Computed values

compound  system  theory  remark  log10 k_reverse (s⁻¹) at 125 °C  log10 k_reverse (s⁻¹) at 400 °C
a Si dangling bond (backed by one Ge, one O and one Si) near the interface of HfO2/SiO2 on Si0.5Ge0.5(001) strained to Si  0.4 Å into the Si0.5Ge0.5 from interface 4, the lower (001) face of Si0.5Ge0.5 against SiO2, total charge 0, reaction: among the atoms of Si• + HF, a step that breaks Hf-F and forms Si-F  HSE06 + transition-state theory with a kT/h prefactor  one path at one site in one model; a more direct path may be much lower; the products have a lower arrangement; not checked against measurements  3.0  7.3